First-principles data

compound; symmetry; system; functional; remark; result
Ru2CoNi2Al3; R3m; neutral Co-on-Ru antisite (8-fold site), 32-atom cell; HSE06; -; "DOS within ~0.4 eV of EF 0.193 states/eV per atom; near-EF spin polarization 17.28 %; cell spin magnetic moment 13.03 Bohr magnetons; largest local spin magnetic moment μ_spin 2.326 Bohr magnetons"
RuPt4Pd; P4/mmm; neutral Pt-on-Ru antisite, 54-atom cell; HSE12; -; DOS within ~0.4 eV of EF 0.815 states/eV per atom
CrMoNb6; No. 139; -; r2SCAN; -; DOS within ~0.4 eV of EF 1.127 states/eV per atom
InZnCaBa; No. 216; Ca-site Hf, substitution level 1/8; PBEsol; doubtful; DOS within ~0.4 eV of EF 0.707 states/eV per atom
BiSnInAu3; No. 146; neutral Bi self-interstitial, 24 atoms per supercell; MS0; doubtful: the cells may differ in a second way, such as a distortion that only some of them made, so their differences needn't come from the stated change; DOS within ~0.4 eV of EF 0.384 states/eV per atom
In2Cu3Pd3; No. 47; Pd-site Cd (site 2 of 3), substitution level 1/12; GAM; -; DOS within ~0.4 eV of EF 0.352 states/eV per atom
PdPt5Se12; No. 12; Se-site As (site 4 of 4), substitution level 1/24; r2SCAN+D3(BJ); -; DOS within ~0.4 eV of EF 0.178 states/eV per atom
1T-PtSe2; P-3m1; Sn substituting for Pt, 1 in 9; v2-sregTM; -; DOS within ~0.4 eV of EF 0.127 states/eV per atom
Ta4CN; No. 12; -; HSE06; -; DOS within ~0.4 eV of EF 0.330 states/eV per atom
ordered BaIn2.5Ga1.5; No. 115; neutral Ga self-interstitial, 30 atoms per supercell; HSE06; -; DOS within ~0.4 eV of EF 0.258 states/eV per atom
Al2CrHf3C2; No. 156; C-site B (next to 3 Cr and 3 Hf), substitution level 1/8; r2SCAN; -; "DOS within ~0.4 eV of EF 0.373 states/eV per atom; near-EF spin polarization 14.83 %; cell spin magnetic moment 6.978 Bohr magnetons; largest local spin magnetic moment μ_spin 2.109 Bohr magnetons"
Ga3Fe5; No. 65; Fe-site Ru (site 3 of 3), substitution level 1/20; PBEsol; -; "DOS within ~0.4 eV of EF 0.876 states/eV per atom; near-EF spin polarization -57.86 %; cell spin magnetic moment 38.02 Bohr magnetons; largest local spin magnetic moment μ_spin 2.132 Bohr magnetons"
NbTa4Ti3C4; No. 156; -; r2SCAN+SOC; -; DOS within ~0.4 eV of EF 0.592 states/eV per atom
MoNbN; No. 156; Nb-site Pb, substitution level 1/9; r2SCAN; -; DOS within ~0.4 eV of EF 0.609 states/eV per atom
CrCu6O8; No. 225; neutral F at an interstitial site, 30 atoms per supercell; PBEsol; -; "DOS within ~0.4 eV of EF 0.400 states/eV per atom; near-EF spin polarization -3.18 %; cell spin magnetic moment 4.379 Bohr magnetons; largest local spin magnetic moment μ_spin 2.118 Bohr magnetons"
InZnCo2Ir2Hf2; No. 115; -; TASK; -; "DOS within ~0.4 eV of EF 0.382 states/eV per atom; near-EF spin polarization 9.38 %; largest local spin magnetic moment μ_spin 1.235 Bohr magnetons"
RhSrAs; No. 194; -; HSE06; -; DOS within ~0.4 eV of EF 0.688 states/eV per atom
D022 titanium trialuminide; -; Al-site Au (site 1 of 2), substitution level 1/27; HSE06; -; DOS within ~0.4 eV of EF 0.388 states/eV per atom
NbTiHf2N4; No. 119; neutral Hf vacancy defect (site 2 of 2), 32 atoms per supercell; r2SCAN; -; DOS within ~0.4 eV of EF 0.345 states/eV per atom
CoCr4InSe8; No. 216; neutral Co-on-Se antisite (next to 1 Co and 3 Cr), 28 atoms per supercell; N12; doubtful; "DOS within ~0.4 eV of EF 0.508 states/eV per atom; near-EF spin polarization 60.65 %; cell spin magnetic moment 18.48 Bohr magnetons; largest local spin magnetic moment μ_spin 2.836 Bohr magnetons"
Sc6YLa; No. 187; Sc-site Zr (site 2 of 2), x_Zr = 8.33%; PBEsol; -; DOS within ~0.4 eV of EF 1.617 states/eV per atom
Mn4ZnGaC2; P-6m2; neutral Ga vacancy, 32-atom cell; r2SCAN+rVV10; -; "DOS within ~0.4 eV of EF 0.417 states/eV per atom; near-EF spin polarization -29.08 %; cell spin magnetic moment 38.62 Bohr magnetons; largest local spin magnetic moment μ_spin 2.558 Bohr magnetons"
TaNb3Co6Cu2; Cm; neutral Ta-on-Nb antisite (next to 10 Co, 2 Cu, 3 Nb and 1 Ta), 36-atom cell; r2SCAN; -; DOS within ~0.4 eV of EF 1.172 states/eV per atom
Na2CoS2; Ibam; As substituting for S, 1 in 12; r2SCAN; -; "DOS within ~0.4 eV of EF 0.192 states/eV per atom; near-EF spin polarization -62.01 %; cell spin magnetic moment 19 Bohr magnetons; largest local spin magnetic moment μ_spin 2.468 Bohr magnetons"